First-principles data

In experiments on HfS2 (P-3m1), the band gap is 1.96 eV (n-type). According to DD-PBE0, 1T-HfS<sub>2</sub> (P-3m1, no. 164) (at 2 gigapascals) has a computed band gap E<sub>g</sub> of 1.38 eV.
At the GGA-PBEsol level, tetragonal Pt2RhSc (P4/mmm) (ε = +2% along [100], all other strain components zero) shows a computed band gap E<sub>g</sub> of 0.00 eV.